Calculated properties

| crystal | symmetry | method | result |
|---|---|---|---|
| SrSAt | C2/m | r2SCAN+rVV10 | hole mass (at 4° from the normal to the ab plane) 0.69 m_e; hole mass (along b) 1.4 m_e; hole mass (at 4° from a) 1.4 m_e |
| KClO2 | Cmcm | r²SCAN | hole mass (along a) 1.7 m_e; hole mass (along b) 1.9 m_e; hole mass (along c) 2.2 m_e |
| strontium aluminum phosphide (Sr3Al2P4) | Pnnm | r2SCAN+rVV10 | hole mass (along c) 0.24 m_e; hole mass (along b) 1.2 m_e; hole mass (along a) 4.7 m_e |
| BaAg2SiSe4 | I-42m | r2SCAN+rVV10 | hole mass (in the ab plane) 0.37 m_e; hole mass (along c) 0.68 m_e |
| magnesium vanadium oxide (MgV5O10) | P1 | r2SCAN+U | hole mass (at 23° from [1−10]) 0.99 m_e; hole mass (at 13° from [1−1−1]) 4.0 m_e; hole mass (at 11° from [110]) 16 m_e |
| lanthanum tin selenide (La2SnSe4) | C2/m | r2SCAN+rVV10 | hole mass (at 4° from the normal to the bc plane) 0.49 m_e; hole mass (along b) 0.82 m_e; hole mass (at 4° from c) 1.1 m_e |
| Bi4NiS7 | C2/m | r²SCAN | hole mass (at 16° from [10−1]) 0.91 m_e; hole mass (along b) 2.1 m_e; hole mass (at 20° from [101]) 2.4 m_e |
| MnPdTeO6 | P-31c | r2SCAN+U | hole mass (in the ab plane) 5.8 m_e; hole mass (along c) 3.1 m_e |
| PrSc(BO3)2 | R-3 | r²SCAN | hole mass (in the ab plane) 1.7 m_e; hole mass (along c) 2.5 m_e |
| C6H3N5 | P21/c | r2SCAN+rVV10 | hole mass (along b) 7.0 m_e; hole mass (at 9° from [101]) 7.0 m_e; hole mass (at 4° from [10−1]) 17 m_e |
| Fr3Ca2Cl7 | I4/mmm | r2SCAN+rVV10 | hole mass (in the ab plane) 6.1 m_e; hole mass (along c) 18 m_e |
| sodium neodymium samarium sulfide (Na2NdSmS4) | P2/m | r²SCAN | hole mass (normal to the bc plane) 0.98 m_e; hole mass (along b) 1.9 m_e; hole mass (along c) 1.9 m_e |
| Cu2Te2O5Br2 | P-4 | r²SCAN | hole mass (in the ab plane) 4.8 m_e; hole mass (along c) 2.2 m_e |
| RbCrP2SeS6 | C2 | r2SCAN+rVV10 | hole mass (along b) 3.0 m_e; hole mass (at 2° from a) 3.1 m_e; hole mass (at 2° from the normal to the ab plane) 30 m_e |
| sodium cerium scandium selenide (Na3CeSc3Se8) | R-3m | r2SCAN+rVV10 | hole mass (in the ab plane) 0.71 m_e; hole mass (along c) 9.7 m_e |
| GaSBr | Pmn21 | r2SCAN+rVV10 | hole mass (along a) 0.48 m_e; hole mass (along c) 3.1 m_e; hole mass (along b) 11 m_e |